| crystal | space group | functional | result | lab value |
|---|---|---|---|---|
| Cs₂AsOF₅ | I4mm | r²SCAN shifted to the HSE06 gap | refractive index in the long-wavelength limit 1.48; electronic dielectric constant 2.20; refractive index n (λ = 589 nm) 1.49; birefringence in the long-wavelength limit 0.019; Δn at 589 nm 0.020; Abbe number Vd 75 | - |
| Rb2NiIO6 | C2/m | r²SCAN shifted to the HSE06 gap | refractive index in the long-wavelength limit 1.83; electronic dielectric constant 3.34; refractive index n (λ = 589 nm) 1.89; birefringence in the long-wavelength limit 0.304; Δn at 589 nm 0.365; Abbe number Vd 17 | - |
| YbSeO₃Cl | Pnma | r²SCAN shifted to the HSE06 gap | refractive index in the long-wavelength limit 1.74; electronic dielectric constant 3.03; refractive index n (λ = 589 nm) 1.76; birefringence in the long-wavelength limit 0.080; Δn at 589 nm 0.084; Abbe number Vd 41 | - |
| Mo₆NaBr₁₃ | P1̄ | r²SCAN+U+rVV10 shifted to the HSE06 gap | refractive index in the long-wavelength limit 2.46; electronic dielectric constant 6.06; refractive index n (λ = 589 nm) 2.67; birefringence in the long-wavelength limit 0.041; Δn at 589 nm 0.062; Abbe number Vd 8.1 | - |
| Cs₃As₅O₉ | P31m | r²SCAN shifted to the HSE06 gap | refractive index in the long-wavelength limit 1.74; electronic dielectric constant 3.04; refractive index n (λ = 589 nm) 1.78; birefringence in the long-wavelength limit 0.019; Δn at 589 nm 0.027; Abbe number Vd 29 | - |
| Tl₅AtF₈ | I4̄ | r²SCAN shifted to the HSE06 gap + SOC | refractive index in the long-wavelength limit 1.93; electronic dielectric constant 3.74; refractive index n (λ = 589 nm) 2.01; birefringence in the long-wavelength limit 0.078; Δn at 589 nm 0.088; Abbe number Vd 17 | - |
| W₂NiLa₂Ra₂O₁₂ | R3̄m | r²SCAN+U shifted to the HSE06 gap | refractive index in the long-wavelength limit 2.16; electronic dielectric constant 4.66; refractive index n (λ = 589 nm) 2.22; birefringence in the long-wavelength limit 0.062; Δn at 589 nm 0.071; Abbe number Vd 28 | - |
| MnMgCs₂F₆ | R3m | r²SCAN+U shifted to the HSE06 gap | refractive index in the long-wavelength limit 1.52; electronic dielectric constant 2.32; refractive index n (λ = 589 nm) 1.53; birefringence in the long-wavelength limit 0.002; Δn at 589 nm 0.002; Abbe number Vd 83 | - |
| Ni₂CaO₄ | C2/c | r²SCAN+U shifted to the HSE06 gap | refractive index in the long-wavelength limit 2.35; electronic dielectric constant 5.51; refractive index n (λ = 589 nm) 2.54; birefringence in the long-wavelength limit 0.251; Δn at 589 nm 0.309; threshold energy for direct absorption of 1 per micrometer 2.67 eV | - |
| HfPd₂F₈ | C2/m | r²SCAN shifted to the HSE06 gap | refractive index in the long-wavelength limit 1.70; electronic dielectric constant 2.89; refractive index n (λ = 589 nm) 1.75; birefringence in the long-wavelength limit 0.203; Δn at 589 nm 0.268; Abbe number Vd 19 | - |
| ZrCrCuS₄ | Imma | r²SCAN shifted to the HSE06 gap | refractive index in the long-wavelength limit 3.27; electronic dielectric constant 10.7; refractive index n (λ = 589 nm) 3.76; birefringence in the long-wavelength limit 0.175; Δn at 589 nm 0.631; threshold energy for direct absorption of 1 per micrometer 0.92 eV | - |
| Sm₃TbP₄O₁₆ | Cm | r²SCAN shifted to the HSE06 gap | refractive index in the long-wavelength limit 1.74; electronic dielectric constant 3.01; refractive index n (λ = 589 nm) 1.75; birefringence in the long-wavelength limit 0.081; Δn at 589 nm 0.084; Abbe number Vd 70 | - |
| KInP | C2/m | r²SCAN+rVV10 shifted to the HSE06 gap | refractive index in the long-wavelength limit 2.81; electronic dielectric constant 7.89; refractive index n (λ = 589 nm) 3.38; birefringence in the long-wavelength limit 0.353; Δn at 589 nm 0.586; threshold energy for direct absorption of 1 per micrometer 1.58 eV | - |
| C₅H₈O₃S | P1̄ | r²SCAN+rVV10 shifted to the HSE06 gap | refractive index in the long-wavelength limit 1.63; electronic dielectric constant 2.65; refractive index n (λ = 589 nm) 1.64; birefringence in the long-wavelength limit 0.104; Δn at 589 nm 0.111; Abbe number Vd 60 | - |
| NpCaCsBr₆ | P3̄1c | r²SCAN+rVV10 shifted to the HSE06 gap | refractive index in the long-wavelength limit 1.67; electronic dielectric constant 2.78; refractive index n (λ = 589 nm) 1.69; birefringence in the long-wavelength limit 0.022; Δn at 589 nm 0.027; Abbe number Vd 38 | - |
| MnTlCl₃ | Pnma | r²SCAN+U shifted to the HSE06 gap | refractive index in the long-wavelength limit 1.95; electronic dielectric constant 3.81; refractive index n (λ = 589 nm) 2.00; birefringence in the long-wavelength limit 0.006; Δn at 589 nm 0.007; Abbe number Vd 29 | MnTlCl3 (G0, cubic perovskite, Pm-3m): refractive index = 1.9459 (at 577 nm, 337 K) |